{"formula": "Pb6AgZnLa10", "sg": "P-31m", "xc": "SevenNet-0 (machine-learned potential)", "Debye temperature from elastic constants [K]": 112.7}
{"formula": "Pb2SnS2Se", "sg": "P1", "case": "neutral Sn interstitial, 36-atom cell", "xc": "HSE06 hybrid DFT", "calculated largest energy gap near the Fermi level [eV]": 0.620, "calculated occupied-unoccupied gap [eV]": 0.620}
{"formula": "VOF", "sg": "P41212", "case": "(001) surface, 7.6 Å film", "xc": "WC", "magnetization M [μ_B/atom]": 0.7}
{"formula": "Fe3V2Si", "sg": "P6_3/mmc", "xc": "vdW-DF2", "remark": "doubtful: it includes the strain energy of another functional's geometry", "ΔE_f [eV atom⁻¹]": -0.2}
{"formula": "Fe2Co", "sg": "P-3m1", "case": "(11-20) surface, 7.9 Å film", "xc": "r2SCAN+rVV10", "DOS within ~0.2 eV of E_F [states/eV per atom]": 0.536, "degree of spin polarisation around E_F [%]": -51.58, "largest atomic spin magnetic moment [μB]": 3.053}
{"formula": "AlRh5Ti4(101) surface", "sg": "P4/mmm", "case": "slab thickness = 8.6 Å", "xc": "HSE06 hybrid DFT", "DOS within ~0.2 eV of E_F [states/eV per atom]": 0.396}
{"formula": "WAs2", "sg": "Cmc21", "case": "(010) surface, 5.9 Å film", "xc": "rev-vdW-DF2", "DOS within ~0.2 eV of E_F [states/eV per atom]": 0.770}
{"formula": "Zn3CdTe4", "sg": "R3m", "case": "neutral Te-site vacancy (site 1 of 4), 32-atom supercell", "xc": "r2SCAN meta-GGA", "average outward movement of the atoms coordinating the defect site [Å]": -0.096, "largest displacement of a host atom [Å]": 1.219}
{"formula": "V7Ti5(10-10) surface", "sg": "P-3m1", "case": "slab thickness = 12.9 Å", "xc": "HSE12s", "calculated band-gap energy [eV]": 0.0}
{"formula": "NiZr4C3", "sg": "P6_3/mmc", "case": "Cl dopant on a C site (site 1 of 2), sublattice concentration 1/18", "xc": "r2SCAN meta-GGA", "DOS within ~0.4 eV of E_F [states/eV per atom]": 0.341}
{"formula": "WVNb2", "sg": "P4/mmm", "xc": "AM05", "remark": "not the ground state; doubtful", "DOS within ~0.4 eV of E_F [states/eV per atom]": 1.239}
{"formula": "CuClI", "sg": "P-1", "case": "(100) surface, 16.2 Å film", "xc": "PBEsol+D3(BJ)", "work function φ [eV]": 6.1}
{"formula": "Al2GaNiPd2Hf3", "sg": "Amm2", "xc": "r2SCAN meta-GGA", "ΔE_f [eV atom⁻¹]": -0.7}
{"formula": "ZrInTe", "sg": "I4/mmm", "xc": "GAM", "DOS within ~0.2 eV of E_F [states/eV per atom]": 0.477}
{"formula": "BaCuO2", "sg": "P4/mmm", "xc": "HSE06 hybrid DFT", "compression modulus [GPa]": 108, "expt.": "BaCuO2 (Im-3m): bulk modulus 114 GPa"}
{"formula": "Mn7VB8", "sg": "C2", "case": "close pair", "xc": "r2SCAN+rVV10", "remark": "doubtful: it includes the strain energy of another functional's geometry", "E(pair) − E(isolated defects) [eV]": -0.278}
{"formula": "Ti2Pt2In", "sg": "P4/mbm", "xc": "r2SCAN+SOC", "DOS within ~0.2 eV of E_F [states/eV per atom]": 0.599}
{"formula": "Pt2AuTe3", "sg": "P-3m1", "case": "(0001) surface, 10.2 Å film", "xc": "HSE06 hybrid DFT", "work function φ [eV]": 5.1}
{"formula": "Zn2Au2LaBa", "sg": "P-3m1", "case": "Ga dopant on a Zn site, sublattice concentration 1/8", "xc": "AM05", "remark": "doubtful: it includes the strain energy of another functional's geometry", "ΔE_sub [eV]": -0.5}
{"formula": "Mo2TaCN2", "sg": "P-6m2", "case": "neutral Ta-site vacancy, 24-atom cell, μ_i = μ_i(pure element)", "xc": "DFT (PBEsol)", "E_form [eV]": 2.8}
{"formula": "Ca5ZnO6", "sg": "C2/m", "xc": "rigid-ion Morse (force field)", "G_Hill [GPa]": 66.52, "Hill Young's modulus E_H [GPa]": 169.1, "Voigt-Reuss-Hill Poisson ratio ν_VRH": 0.271, "isotropic aggregate V_P [km/s]": 7.388, "v_t (polycrystal) [km/s]": 4.141, "Debye temperature from elastic constants [K]": 585.0}
{"formula": "yttrium(III) fluoride (YF3)", "sg": "P-3c1", "case": "(0001) surface plane, slab thickness = 10.4 Å", "xc": "HISS+SOC", "ionisation energy [eV]": 11.2}
{"formula": "MnCo5Ga6", "sg": "Immm", "case": "(001) surface, 18.0 Å film", "xc": "MACE-MPA-0 (machine-learned potential)", "surface energy σ [J/m2]": 1.4}
{"formula": "Hf2CN", "sg": "I4_1/amd", "case": "P dopant on a N site, sublattice concentration 1/8", "xc": "r2SCAN meta-GGA", "DOS within ~0.4 eV of E_F [states/eV per atom]": 0.214}
{"formula": "Zn2OSe(110) surface", "sg": "I-42d", "case": "slab thickness = 3.6 Å", "xc": "SG4", "remark": "doubtful: it includes the strain energy of another functional's geometry", "surface energy σ [J/m2]": 0.3}
{"formula": "Fe9O10", "sg": "P-1", "case": "neutral O-site vacancy (site 3 of 5), 38-atom supercell", "xc": "r2SCAN meta-GGA", "remark": "not the ground state", "DOS within ~0.4 eV of E_F [states/eV per atom]": 0.348, "degree of spin polarisation around E_F [%]": -98.76, "total spin magnetic moment of the cell [μB]": 74, "largest atomic spin magnetic moment [μB]": 3.788}
{"formula": "Cu2In3", "sg": "P-3m1", "xc": "DFT-LDA", "DOS within ~0.4 eV of E_F [states/eV per atom]": 0.341}
{"formula": "Al2O3", "sg": "Pbcn", "case": "H substituting for O (site 1 of 2), 1 in 24", "xc": "mBEEF", "total spin magnetic moment of the cell [μB]": 0.999, "largest atomic spin magnetic moment [μB]": 0.098}
{"formula": "RuPt12Pd3", "sg": "P4/mmm", "case": "Cu substituting for Pt (site 3 of 5), 1 in 24", "xc": "AM05", "DOS within ~0.4 eV of E_F [states/eV per atom]": 1.428}
{"formula": "LaSrPSe", "sg": "R3m", "xc": "HSE06 hybrid DFT", "calculated largest energy gap near the Fermi level [eV]": 1.536, "calculated occupied-unoccupied gap [eV]": 1.536}
{"formula": "Sb4S3SeTe2", "sg": "R3m", "xc": "r2SCAN+D3(BJ)", "second-order elastic constant C13 [GPa]": 19.53, "second-order elastic constant C33 [GPa]": 37.55, "second-order elastic constant C44 [GPa]": 19.87, "Voigt-Reuss-Hill Poisson ratio ν_VRH": 0.261}
{"formula": "Hf4B3C", "sg": "Pm-3m", "xc": "MACE-MPA-0 (machine-learned potential)", "HfC–HfB mixing energy (Fm-3m endmembers as reference) [meV atom⁻¹]": 39.74}